Computed values

PBEsol ΔSCF on r²SCAN+rVV10 geometries gives a C atom (bonded to H and 2 C; one of 4 alike) of intact adsorbed MgCp2 on pristine (-111) facet of m-HfO2 (adsorption density 0.76 nm⁻²) (remark: its lab check passed, but had no case like this; partly dissociated, with a bond stretched by over 18%) a C 1s core ionization energy (relative to the vacuum level of the surface with no adsorbate, calibrated using one experimental peak) of 289.24 eV.
HSE06-D3(BJ)//r²SCAN+rVV10 with a ωB97M-V cluster correction predicts that the reaction O-H* + SiH2Me2 → O-SiHMe2* + H2 (first ligand exchange) on α-cristobalite SiO2(101) with 4.9 single silanols per nm² (1.63 nm² cell) (remark: not checked against measurements) has a reactant adsorption energy (negative if bound) of -0.42 eV, a reaction energy from separated reactants to separated products of -1.29 eV, a pre-desorption reaction energy E_rxn (vs. separated reactants) of -1.34 eV and a desorption energy of the gaseous byproduct of 0.06 eV.
r²SCAN on r²SCAN+rVV10 geometries gives one N2 molecule in amorphous WO3 (remark: not checked against measurements; a learned potential made the glass; its cells are open ones, with large voids; in some cells counted from a lower form of the glass) an energy of solution at the energetically preferred site (w.r.t. the free gas, negative means bound, median of 3 model cells) of -0.11 eV.
transition-state theory on rev-vdW-DF2//r²SCAN+rVV10 predicts that the reaction Ge-H* + TiCl4 → Ge-TiCl3* + HCl (ligand exchange on a hydrogen-ended surface) on H-ended Ge(111), one H bonded to each top-layer Ge atom (1.25 nm² slab cell) (remark: not checked against measurements) has a common logarithm of the barrier-crossing frequency per free site, in s⁻¹, from the gas at 1 Torr and 100 °C of -15.7, a common logarithm of the barrier-crossing frequency per free site, in s⁻¹, from the gas at 1 Torr and 200 °C of -12.0, a common logarithm of the barrier-crossing frequency per free site, in s⁻¹, from the gas at 1 Torr and 300 °C of -9.6, a common logarithm of the barrier-crossing frequency per free site, in s⁻¹, from the gas at 1 Torr and 400 °C of -7.9, a log10 of the rate coefficient in s⁻¹ for crossing the barrier out of the adsorbed state at 100 °C of -7.9 and a log10 of the rate coefficient in s⁻¹ for crossing the barrier out of the adsorbed state at 200 °C of -3.6.
TASK gives near-interface V_O, monoclinic ZrO2(001) on amorphous SiO2 (a-SiO2 side, 0.6 Å from interface 2, local coordination 1 Si + 1 Zr) (remark: one site in one model; a metastable level in HSE06; not converged with the cell's size; the same calculation in HSE06 missed its lab check) an ε(+2/+1) − E_VBM (monoclinic ZrO2) of 4.03 eV.
r²SCAN+rVV10//rev-vdW-DF2 predicts that SiH3N(CH3)2 adsorbed on Si-terminated IrSi(011) (axes b < a < c) precovered with 5.1 F per nm² (1.57 nm² cell) (remark: the same calculation in rev-vdW-DF2 missed its lab check on clean surfaces; it may split as it lands; a pose with a barely broken bond is lower; an adsorbed state may be short-lived) has a change in adsorption energy relative to the clean surface (positive = weaker binding) of 0.46 eV.
rev-vdW-DF2 predicts that dissociation of adsorbed SiH3N(CH3)2 into adsorbed N(CH3)2 and SiH3 on the Si-terminated (112) surface of tetragonal MoSi2 carrying 8.1 CO per nm² (simulation cell of 1.24 nm² in the surface plane) (remark: the layer has a lower arrangement that the search missed; the surface itself rearranges; counts from the reactant's rearranged layer; the top may be too high, as its layer is in a higher form than the reactant's; may include a further rebuilding of the surface) has a nitrogen-silicon distance in the activated complex (bond being broken) of 2.42 Å, a TS imaginary mode frequency with a frozen slab (absolute value) of 202 cm-1, a net Bader charge of the adsorbate at the transition state of -0.28 e and a ΔE_ZPE‡ for the forward reaction of 0.00 eV.
rev-vdW-DF2//r²SCAN+rVV10 predicts that dicobalt hexacarbonyl tert-butylacetylene adsorbed on bare Si(100), with buckled dimers (p(2×2)) (intact molecule, surface coverage 0.42 nm^-2) (remark: the same calculation in r2SCAN+rVV10 missed its lab check; partly dissociated, with a bond stretched by over 18%) has an adsorbate binding energy Eb (more negative = stronger binding) of -3.19 eV.
r²SCAN predicts that an O atom (bonded to 3 In; 2.52 Å from the defect) at an O vacancy holding two H (charge 0; as two H on metals; the missing O was bonded to 3 In; nearest metals In at 2.2 Å, In at 2.3 Å, In at 2.4 Å, In at 3.2 Å and In at 3.2 Å) in non-crystalline In2O3 (remark: not checked against measurements; a learned potential made the glass; with the core hole its sign may differ) has an O 1s binding energy shift in the initial-state approximation, relative to the O mean in the pristine film of -0.16 eV and an initial-state chemical shift of the O 1s XPS binding energy from the same atom's defect-free value of -0.11 eV.
r²SCAN-D4/SMD//B3LYP-D4 gives NH2OH-induced Ta-O bond rupture in the TaO(OH)2-OTaO(OH)2 cluster model of Ta2O5 in aqueous media with the reagent's O as the donor atom (1 M etchant, 3 more waters treated explicitly, bond from the metal to the incoming group forms first) (remark: this method missed its lab check; the metal has fewer neighbors than in many solids, so may react far more easily than its film; the metal may hold too few waters; ωB97M-V's barriers on metals are below measured ones; forms with a further bridge, which can be much lower, were left out) a Δ‡G at 25 °C (greatest increase from the reactants or any preceding local minimum) of 61.2 kJ/mol and a lg(k/s⁻¹) per bond from Eyring theory at 25 °C and c(etchant) = 1 mol/L of 2.1.
HSE06 on r²SCAN+rVV10 geometries predicts that polar orthorhombic (Pca21) ZrO2 with Sr on 6.25% of the cation sites and W on 6.25% of the cation sites (stress-free, one quasi-random Zr28Sr2W2O64 cell, uniform polarization reversal through the tetragonal structure) has a calculated band gap Eg (at the transition state) of 4.2 eV.
ωB97X-D3(BJ) predicts that the gas-phase addition MoO2(acac)2 + NH3 → Mo(NH2O)(acac)2(OH) (acac: acetylacetonate) has a q_Hirshfeld(Mo) in the product of 0.70 e and a q_Hirshfeld(N) in the product of -0.10 e.
optB86b-vdW on r²SCAN geometries predicts that C-site Ge (Ge_C) in vanadium aluminum carbide (P6_3/mmc) (remark: not checked against measurements) has a dissolution energy of Ge with bulk Ge and diamond as reference states of 4.81 eV.
LAK on r²SCAN geometries gives heavily tellurium-doped AlAs (F-43m, 1.4×10²¹ dopant atoms/cm³ on 6.25% of the arsenic sites) (periodic neutral impurities, r2SCAN lattice of the undoped host, spin-orbit coupling neglected) (remark: not checked against measurements) a doping-induced shift of the lowest level of the split conduction band edge of -0.286 eV, a lowest-sublevel spectral weight of the split conduction band minimum (CBM) of 33 %, a shift with doping of the next-to-lowest level of the split conduction band minimum (CBM) of 0.012 eV and an unfolded spectral weight of the second-lowest component of the split conduction band minimum of 67 %.
r²SCAN predicts that the complex formed by O-site N and Mg-site Na (N_O–Na_Mg) in magnesia (ground-state structure at each charge state q) (remark: not checked against measurements) has a relaxation volume (charge state -1, electron reservoir at the VBM) of 8.3 Å³ and a relaxation volume (charge state -1, electron reservoir at the CBM) of -1.5 Å³.
HSE06 ΔSCF on r²SCAN geometries gives C on N's site next to O on N's site in h-BN (P63/mmc) (at the measured lattice, charge 0, atom: O with 3 B at 1.45 to 1.54 Å, part of the defect) (remark: such values missed their lab check) a ΔEB(O 1s) relative to O_N (q = +1) of -1.45 eV.
HSE06 gives a C dangling bond (backed by three Si) with added F near the interface of SiO2 on the polar faces of 4H-SiC (model 2) (0.9 Å into the 4H-SiC from interface 2, the C face, (000-1), of 4H-SiC against SiO2) (remark: one site in one model; the site was built around H, so may be tight; a lower structure may be missing; not checked against measurements) a passivation reaction energy Er w.r.t. F2 molecules, with the Fermi energy at the centre of the 4H-SiC band gap (negative values exothermic) of -2.74 eV and a reaction energy of passivation by HF with 1/2 H2 released (negative if exothermic), EF at mid-gap of 4H-SiC of 0.17 eV.
HSE06 on r²SCAN+rVV10 geometries gives wurtzite-type AlN with magnesium substituted on 16.7% and hafnium on 16.7% of the cation sites ((0001) film, equibiaxial strain +3%, one SQS realization (Al32Mg8Hf8N48), lowest unconstrained path found for polarization switching in 48 f.u.) a calculated band gap Eg (at the transition state) of 2.9 eV.
optB88-vdW//rev-vdW-DF2 gives the reaction Si2H6* → SiH3SiH2* + H* on Ru/Si-terminated CsCl-type RuSi(110) precovered with 7.2 Cl per nm² (0.97 nm² cell) (remark: the same calculation in rev-vdW-DF2 missed its lab check on clean surfaces' barriers; the surface itself rearranges; the layer rearranges into a higher form than its reference, and a lower one may exist) a forward activation barrier from the adsorbed reactant of 0.82 eV and a transition-state energy relative to that on the clean surface, both referenced to the gas phase of 1.14 eV.
r²SCAN gives Mo-site Zn (Zn_Mo) in dimolybdenum carbide (Pbcn) a Bader charge on Zn of 0.57 e, a local magnetic moment on Zn of 0 μB, a V_rel of -0.5 Å³, a minimum Zn-C distance of 2.16 Å and a minimum Zn-Mo distance of 2.75 Å.
G0W0@ωB97X-D3(BJ)//ωB97X-D3(BJ) gives gaseous MoCl3(OMe) (name: trichloro(methoxo)molybdenum) (remark: not checked against measurements) an ionisation energy of occupied level 1, counted from the highest, degenerate levels grouped of 8.7 eV, an ionisation energy of occupied level 2, counted from the highest, degenerate levels grouped of 11.3 eV, an ionisation energy of occupied level 3, counted from the highest, degenerate levels grouped of 11.6 eV, an ionisation energy of occupied level 4, counted from the highest, degenerate levels grouped of 11.7 eV, an ionisation energy of occupied level 5, counted from the highest, degenerate levels grouped of 11.9 eV and an ionisation energy of occupied level 6, counted from the highest, degenerate levels grouped of 12.0 eV.
r²SCAN predicts that an O interstitial (O_i) in tantalum diboride (P6/mmm) (lowest-energy site, O coordinated by 2 B) (remark: the real crystal is probably full of vacancies, unlike this ideal one) has an O vibrational energy ħω (lowest of three modes, frozen host lattice) of 72 meV, an O vibrational energy ħω (middle of three modes, frozen host lattice) of 85 meV and a highest vibrational mode energy ħω of O (host atoms fixed) of 105 meV.
r²SCAN molecular dynamics gives the recoil ejection of Cu from the surface of initially adsorbate-free Cu(111) slab with H added at an areal density of 18.2 nm⁻² (Cu pushed directly away from the surface along its normal, 9 Cu-Cu and 3 Cu-H bonds holding it, 0.85 Å beneath the uppermost atom, 0.66 nm² cell at 0 K) (remark: this method missed its lab check on differences between elements' cohesive energies; it probably has to squeeze past another atom) a critical recoil energy of 5.60 eV and a threshold recoil energy divided by the unrelaxed removal energy of 1.05.
r²SCAN+rVV10 with HSE06 band edges + a hydrogenic model with r²SCAN's band mass gives Sc on Ge's site in Ge4Se3S (P-1) (an ordered alloy, on the 2i site with 1 S + 2 Se neighbours at a mean 2.53 Å, in the growth that favours it most, with chemical potentials relative to the elements of -4.65 eV for Sc and 0 eV for Ge) (remark: not checked against measurements) a formation energy at the VBM for charge state 0 of 2.44 eV.
RPBE predicts that substitution of Si by Ta at the coincidence interface formed by the Si-terminated (111) surface of CoSi2 and the N-terminated (0001) surface of WC-type TaN (one solute per 0.86 nm² of interface, lattice-matched at 7:12 surface cells with a 10.9° twist, mismatch strain of -2.2% and -2.2% taken up by TaN) (remark: the same calculation in r2SCAN missed its lab check; an idealized interface, with no sites tried inside the TaN; a lower structure may exist; the clean interface may be only metastable; the conductor would break within itself first; the fracture surfaces are metastable) has a free-surface minus interface segregation energy per solute atom (Rice-Wang, negative = embrittling), with the solute on the TaN fracture surface of 0.04 eV.
r²SCAN predicts that HfO2:Er (Pca2₁, 6.25% cation-site substitution, 1.56% of O sites vacant for charge balance) (epitaxially strained to the (111) plane of the polar phase at -2% biaxial strain, in its own lowest-energy orientation, single Hf30Er2O63 SQS) (remark: not checked against measurements) has a smallest pseudocubic lattice constant of 5.022 Å, a pseudocubic lattice parameter bpc, with apc ≤ bpc ≤ cpc of 5.055 Å and a largest pseudocubic lattice parameter of 5.210 Å.
CCSD(T)//ωB97X-D3(BJ) predicts that the gas-phase electron-impact dissociative ionization e + Ti(GeH3)Cl3 → TiCl3⁺ + GeH3 + 2e (remark: not checked against measurements; some of this molecule's thresholds have a large triples correction) has a thermochemical onset at 0 K of 10.64 eV.
LAK on r²SCAN geometries gives InGaZnO4 (R3m) with Y on 6.25% of the Zn sites (7.7×10²⁰ cm⁻³) (crystal with Ga and Zn in separate layers, periodic array of neutral dopants, at the undoped r2SCAN lattice, no spin-orbit coupling) (remark: not checked against measurements) an EV(doped) − EV(undoped) with the host cores aligned of -0.080 eV, a spectral weight retained by the valence band edge of 87 %, a percentage contribution of yttrium to the valence band maximum (VBM) of 0.3 %, a conduction-band shift ΔEc relative to the undoped crystal, aligned at the host cores of 0.013 eV, a spectral weight retained by the conduction band edge of 98 % and an Y-projected weight of the conduction-band edge of 0.8 %.
HISS predicts that V_O–H complex near the a-HfO2/a-InGaZnO4 interface (1.1 Å into the a-HfO2 from interface 1) (remark: one site in one model; the defect moves or rebonds away from this site; a lower state of another sort isn't counted; a lower structure may be missing; the passivant doesn't stay bonded at the defect; includes a wider rearrangement of the stack; not checked against measurements) has a ΔE_pass relative to H2 molecules, EF at mid-gap of a-InGaZnO4 (negative = exothermic) of -2.33 eV.
r²SCAN predicts that a Ga atom (bonded to 4 O and 1 H; to 4 O without the defect; 1.73 Å from the defect) at interstitial H (charge -1; as H on metal; nearest metals Zn at 1.7 Å, Ga at 1.7 Å, Ga at 2.6 Å, Ga at 2.6 Å and Ga at 3.3 Å) in gallium zinc oxide (amorphous, 5 Ga per 1 Zn) (remark: not checked against measurements; a learned potential made the glass; usually not the lowest form at this charge; without the cell's charged background, about 0.2 eV higher per unit of positive charge; with the core hole its sign may differ) has a Ga 1s binding energy shift in the initial-state approximation, relative to the Ga mean in the pristine film of 0.25 eV and an initial-state chemical shift of the Ga 1s XPS binding energy from the same atom's defect-free value of -0.12 eV.
LAK on r²SCAN geometries predicts that a Zn atom (bonded to 4 O; 3.32 Å from the defect) at interstitial H (charge -1; as H on metal; nearest metals Ga at 1.6 Å, Zn at 2.1 Å, Ga at 2.9 Å, Zn at 3.0 Å and Zn at 3.3 Å) in gallium zinc oxide (amorphous, 1 Ga per 1 Zn) (remark: such values missed their lab check; a learned potential made the glass; usually not the lowest form at this charge) has a ⁶⁷Zn NMR quadrupolar coupling parameter C_Q of 9.4 MHz.
ωB97M-V/C-PCM//B3LYP-D4 predicts that the aqueous cleavage of the Si-O bond of Si(OH)3-OSi(OH)2F (a cluster model of SiO2) by HF (3 further explicit waters, etchant at 1 mol/L, associative path) (remark: this method missed its lab check) has a product-complex free energy at 25 °C, referenced to the free reactants of 4.4 kJ/mol.